| formula | symmetry | method | result |
|---|---|---|---|
| PbSiC2 | P3m1 | DFT-r2SCAN | arithmetic mean of the Voigt and Reuss shear moduli 101.1 GPa; E_Hill 246.8 GPa; elastic stiffness constant C11 292.8 GPa; elastic stiffness constant C12 79.60 GPa; elastic stiffness constant C13 51.29 GPa; elastic stiffness constant C33 379.3 GPa |
| Si7Ge | P-43m | PET-OMat-S (machine-learned potential) | arithmetic mean of the Voigt and Reuss shear moduli 58.79 GPa; E_Hill 143.0 GPa; enthalpy of mixing ΔH_mix with respect to pure Fd-3m silicon and Fd-3m germanium 7.970 meV atom⁻¹; polycrystalline Poisson's ratio ν (Hill average) 0.216; empirically predicted hardness HV 8.877 GPa; longitudinal sound speed in the polycrystalline material 7.767 km/s |
| Na2BiSbO6 | R3 | MACE-MPA-0+D3(BJ) (machine-learned potential) | arithmetic mean of the Voigt and Reuss shear moduli 36.29 GPa; E_Hill 94.11 GPa; highest Γ-point phonon frequency of the simulation cell 601.5 1/cm; ΔH_mix relative to NaSbO3 (R-3) and NaBiO3 (R-3) 4.432 meV atom⁻¹; polycrystalline Poisson's ratio ν (Hill average) 0.297; longitudinal sound speed in the polycrystalline material 4.671 km/s |
| Th3Sc | Pm-3m | PET-MAD-S 1.6 (machine-learned potential) | arithmetic mean of the Voigt and Reuss shear moduli 21.33 GPa; E_Hill 57.32 GPa; highest Γ-point phonon frequency of the simulation cell 175.5 1/cm; enthalpy of mixing ΔH_mix with respect to pure Fm-3m thorium and Fm-3m scandium -43.99 meV atom⁻¹; polycrystalline Poisson's ratio ν (Hill average) 0.343; longitudinal sound speed in the polycrystalline material 2.885 km/s |
| Ga2Al4PAs5 | P3m1 | DFT-PBEsol | arithmetic mean of the Voigt and Reuss shear moduli 41.80 GPa; E_Hill 105.5 GPa; elastic stiffness constant C11 138.0 GPa; elastic stiffness constant C12 46.62 GPa |
| Li8H6O6BrCl | Pm | SevenNet-0 (machine-learned potential) | arithmetic mean of the Voigt and Reuss shear moduli 10.70 GPa; E_Hill 26.81 GPa; highest Γ-point phonon frequency of the simulation cell 3658 1/cm; ΔH_mix relative to Li4H3O3Br (P21/m) and Li4H3O3Cl (P21/m) 1.240 meV atom⁻¹; polycrystalline Poisson's ratio ν (Hill average) 0.253; longitudinal sound speed in the polycrystalline material 4.335 km/s |
| Cu2InGaSe4 | I-42m | PET-MAD-S 1.6 (machine-learned potential) | arithmetic mean of the Voigt and Reuss shear moduli 24.37 GPa; E_Hill 64.59 GPa; ΔH_mix relative to CuInSe2 (P-4m2) and CuGaSe2 (P-4m2) -3.149 meV atom⁻¹; polycrystalline Poisson's ratio ν (Hill average) 0.326; longitudinal sound speed in the polycrystalline material 4.092 km/s; polycrystalline shear wave velocity 2.081 km/s |
| Ga4ScAl3O12 | P1 | MACE-MPA-0 (machine-learned potential) | arithmetic mean of the Voigt and Reuss shear moduli 77.57 GPa; E_Hill 200.3 GPa; highest Γ-point phonon frequency of the simulation cell 733.6 1/cm; ΔH_mix relative to GaAlO3 (Cm) and GaScO3 (Cm) -7.824 meV atom⁻¹; polycrystalline Poisson's ratio ν (Hill average) 0.291; longitudinal sound speed in the polycrystalline material 7.559 km/s |
| YTaMo2W2 | Imm2 | MACE-MPA-0 (machine-learned potential) | arithmetic mean of the Voigt and Reuss shear moduli 60.82 GPa; E_Hill 165.1 GPa; highest Γ-point phonon frequency of the simulation cell 198.1 1/cm; ΔH_mix relative to YTaW4 (F-43m) and YTaMo4 (F-43m) 3.530 meV atom⁻¹; polycrystalline Poisson's ratio ν (Hill average) 0.357; longitudinal sound speed in the polycrystalline material 4.696 km/s |
| HfZrGe2O8 | I-4m2 | MACE-MPA-0 (machine-learned potential) | arithmetic mean of the Voigt and Reuss shear moduli 76.72 GPa; E_Hill 203.3 GPa; elastic stiffness constant C11 329.7 GPa; elastic stiffness constant C12 75.79 GPa; elastic stiffness constant C13 137.7 GPa; elastic stiffness constant C33 415.1 GPa |
| In3Al3SbP5 | Cm | PET-OMat-S+D3(BJ) (machine-learned potential) | arithmetic mean of the Voigt and Reuss shear moduli 34.69 GPa; E_Hill 89.16 GPa; highest Γ-point phonon frequency of the simulation cell 422.4 1/cm; ΔH_mix relative to InAlSb2 (R3m) and InAlP2 (R3m) 5.075 meV atom⁻¹ |
| AlF3 | R-3m | DFT-PBEsol | arithmetic mean of the Voigt and Reuss shear moduli 79.97 GPa; E_Hill 199.6 GPa; elastic stiffness constant C13 94.82 GPa; elastic stiffness constant C33 203.7 GPa; polycrystalline Poisson's ratio ν (Hill average) 0.248; longitudinal sound speed in the polycrystalline material 8.964 km/s |